Calculations on a sheet of NiCl2 (space group P63mc) (2 layers) with rVV10 yield an ionisation energy of 6.81 eV.
Calculations on a (0 1 0) slab of Ga4NP2As (space group Cm) (d_slab = 5.6 Å) with r²SCAN+D4 yield an ionisation energy of 5.50 eV.
With DFT (LDA), we obtain for a (11-20) slab of Ga2PSb (space group P3m1) (d_slab = 4.1 Å) an ionisation energy of 5.52 eV.
With DFT (PBEsol), we obtain for a (1 0 0) slab of In5PAs3Sb (space group Imm2) (d_slab = 8.7 Å) an ionisation energy of 4.72 eV.
Calculations on a (11-20) slab of Na2K3RbAs2 (space group P3m1) (d_slab = 10.6 Å) with DFT (LDA) yield an ionisation energy of 2.94 eV.
Calculations on the (10-10) surface of hexagonal BaBr2 (space group P-62m) (14.6 Å film) with DFT (r2SCAN) yield an ionisation energy of 6.87 eV.
Calculations on a (11-20) slab of Al3B2As5 (space group R3m) (d_slab = 3.7 Å) with rev-vdW-DF2 yield an ionisation energy of 5.30 eV.
With hybrid DFT (HSE06), we obtain for a (1 0 0) slab of AlMg2NaS4 (space group I-42m) (d_slab = 12.0 Å) an ionisation energy of 6.70 eV.
Calculations on a neutral S monovacancy in a sheet of PtS2 (36 atoms per supercell) with DFT (r2SCAN) (remark: doubtful) yield an ionisation energy of 6.10 eV.
With MS2, we obtain for the (010) surface of LiSnBr3 (space group P21/m) (6.5 Å film) an ionisation energy of 5.99 eV.
Calculations on a (11-20) slab of Tl3OAt (space group P63/mmc) (d_slab = 10.8 Å) with r²SCAN+D4 yield an ionisation energy of 4.90 eV.
Calculations on the (001) surface of Pb2PdCl6 (space group P21/c) (4.0 Å film) with rev-vdW-DF2 yield an ionisation energy of 6.61 eV.
With PBEsol+D3(BJ), we obtain for the (11-20) surface of Bi2Sb2Te3 (space group R-3m) (8.7 Å film) an ionisation energy of 4.46 eV.
Calculations on a (1 0 0) slab of CuFrO (space group Cmcm) (d_slab = 6.1 Å) with HISS+SOC yield an ionisation energy of 2.97 eV.
With vdW-DF2, we obtain for a (1 1 0) slab of Sn4Pb2S3Se3 (space group P2/m) (d_slab = 10.8 Å) an ionisation energy of 4.98 eV.
Calculations on a (11-20) slab of ThNa2P2 (space group P-3m1) (d_slab = 10.9 Å) with DFT (r2SCAN) yield an ionisation energy of 3.82 eV.